| crystal | system | functional | remark | C_Q(¹⁷O) [MHz] |
|---|---|---|---|---|
| low-density non-crystalline InGaZnO₄ (mass density 5.53 g/cm³) | O atom (bonded to 1 In, 1 Ga and 1 Zn; 1.96 Å from the defect) at an O vacancy holding two H (charge +2; as one H on metal and a hydroxyl; the missing O was bonded to 2 In, 1 Ga and 1 Zn; nearest metals Ga at 1.7 Å, Zn at 2.0 Å, In at 2.6 Å, In at 2.9 Å and Ga at 3.1 Å) | LAK on r2SCAN geometries | such values missed their lab check; a learned potential made the glass | -4.30 |